Calculated properties

1. monoclinic ZrO₂(1̄11) hydroxylated to 4.5 bridged OH groups/nm², surface Zr atom (bonded to 6 O and H; 1.3 Å below the adsorbate-free surface's top heavy atom) beside the adsorbed product of the step O-H* + SiH2Cl2 → O-SiH2Cl* + HCl, coverage = 0.75/nm2: HSE06 ΔSCF on r2SCAN+rVV10 geometries (remark: its lab check passed, but had no case like this; its calibration, in a metal, may not carry over; the product may have lower forms; less sure for a transition metal in a compound) core-level Zr 3d5/2 binding energy (from the vacuum level of the adsorbate-free surface, calibrated to one measured line) 186.26 eV
2. GaN(0001), with three Cl for every four top Ga atoms, reaction Ga(acac)* + Cl* + Hacac(g) → Ga(acac)2* + HCl(g) at a top Ga atom (originally bonded to 3 N and 2 Cl), 1.05 nm² cell: HSE06-D3(BJ)//r2SCAN+rVV10 (remark: not checked against measurements; a state may be metastable; the polar slab has an unscreened field) reaction energy of the ligand's uptake 2.89 eV
3. amorphous In-Zn oxide (In:Zn = 2:1), In atom (bonded to 6 O; 3.71 Å from the defect) at an O vacancy holding one H (charge -1; as H on metal; the missing O was bonded to 2 In and 1 Zn; nearest metals In at 1.4 Å, In at 2.0 Å, Zn at 3.1 Å, Zn at 3.2 Å and In at 3.7 Å): r2SCAN meta-GGA (remark: not checked against measurements; a learned potential made the glass; metals trap two of the electrons, and in HSE06 such forms are almost never as stable as charge +1; includes a lasting rearrangement of the glass; without the cell's charged background, about 0.2 eV higher per unit of positive charge; with the core hole its sign may differ) initial-state In 1s binding-energy shift (relative to its element's mean in the defect-free film) 0.41 eV, initial-state In 1s binding-energy shift (relative to the same atom without the defect) 0.12 eV
4. gaseous Fe(CO)3(PF3), name: tricarbonyl(trifluorophosphine)iron: r2SCAN-D4//ωB97X-D3(BJ) (remark: not checked against measurements; the double hybrid and the other functionals disagree; a ground state's spin is unsure) vertical electron affinity 1.87 eV
5. alpha-Al₂O₃, Ga_Al-V_Al complex, charge state 0, total spin 3/2, approximate point group C1: r2SCAN on HSE06 geometries (remark: a state with opposed spins is lower; the ground state is unsure) net spin on all the Al atoms -0.04 electrons, net spin on all the Ga atoms -0.01 electrons, net spin on all the O atoms 3.04 electrons
6. reaction Ir(cod)(Cp)* + O* → Ir(cyclo[CCHCHCHCH])(cod)* + OH* on Ir(211), cod: 1,5-cyclooctadiene: rev-vdW-DF2 (remark: this method puts whole depositions too far uphill; an adsorbate's ring lies on the surface, and has nearly left its metal) reaction energy (each species adsorbed separately) -1.19 eV
7. Ta(OH)Br₄ + H₂O → Ta(OH)₂Br₃ + HBr TS (protolysis, gas phase), on the singlet surface: ωB97X-D3(BJ) Ta-Br distance (breaking bond) 2.93 Å, Ta-Br Mayer bond order (breaking bond) 0.41, H-O distance (breaking bond) 1.49 Å, H-O Mayer bond order (breaking bond) 0.19, Ta-O distance (forming bond) 2.01 Å, Ta-O Mayer bond order (forming bond) 0.89
8. gaseous MoF5(NiPr2), name: (diisopropylamido)pentafluoromolybdenum: PBE0-D3(BJ)//ωB97X-D3(BJ) (remark: not checked against measurements) vertical ionization energy 9.77 eV, vertical electron affinity 2.89 eV, adiabatic electron affinity 3.33 eV, anion vertical detachment energy 3.63 eV